DFT results

* silicon, Au_Si–S_Si pair, charge +1, spin 1, about C3v symmetry, nucleus: Si with 4 Si at 2.33 to 2.36 Å, 3.81 Å from the atom with the most spin, mean of 3 alike: r2SCAN on HSE06 geometries (remark: the ground state is unsure; the isotropic part lacks core polarization) ²⁹Si Fermi contact term 2.50 MHz, anisotropic ²⁹Si hyperfine constant b (A∥ = a + 2b) -0.44 MHz
* 4H-SiC (P63mc), Cl on C's site next to interstitial F, 4H polytype, charge -1, spin 1/2, on the hexagonal site of C, about C1 symmetry, nucleus: Si with 4 C at 1.88 to 1.90 Å and 1 Si at 2.64 Å, 2.64 Å from the atom with the most spin: HSE06 (remark: rough, as it's sensitive to the k-mesh; the isotropic part lacks core polarization) ²⁹Si Fermi contact term -1.02 MHz, anisotropic ²⁹Si hyperfine constant b (A∥ = a + 2b) -1.47 MHz